DFT results

Formula & Symmetry & System & Functional & ΔH_f [eV per atom] & lab value \\
\hline
Pr3Nd2N4 & P-3m1 & - & r2SCAN & -1.38 & - \\
gersdorffite-P213 (nickel sulfarsenide) & - & - & r2SCAN & -0.38 & - \\
AgZnGaS3 & Cm & - & r2SCAN+rVV10 & -0.72 & - \\
orthorhombic BaHgIn & Imm2, orthorhombic & - & r2SCAN & -0.62 & - \\
ZrIn3 & I4/mmm & - & r2SCAN & -0.34 & - \\
rock-salt magnesium sulphide & Fm-3m, cubic & - & r2SCAN & -1.68 & formation enthalpy = -84.39 kcal/mol (298 K) \\
monoclinic AsHg2I2 & P2_1/c, monoclinic & no spin & r2SCAN+rVV10 & -0.21 & - \\
orthorhombic CrNbV & Imma, orthorhombic & - & r2SCAN & -0.01 & - \\